Computed values

| formula | space group | method | remark | result |
|---|---|---|---|---|
| ScIn | P4/mmm | r²SCAN+SOC | - | volume 22.3 Å³/atom |
| MnNi₂CuN | P4/mmm | PBEsol | not the ground state | formation energy -0.12 eV/atom |